Computed values

Formula, Symmetry, Theory, Metalens zone efficiency at 532 nm [%]
LiLa₃Y₃Al₃Se₁₄, "P1, No. 1", "Meep, on r2SCAN+rVV10 with the gap of HSE06", 75
SrHg3Ti4O12, C2/m, "Meep, on r2SCAN with the gap of HSE06", 57
YAlS3, Ama2, "Meep, on r2SCAN+rVV10 with the gap of HSE06", 44